Calculated properties

When MgScZr (space group I4mm) is calculated with PET-MAD-S 1.6 (machine-learned potential), the mean atomic volume is 23.5 Å³/atom.
We ran optB88-vdW on MgLa2Y (space group P4/mmm) and found that its mean atomic volume is 32.4 Å³/atom.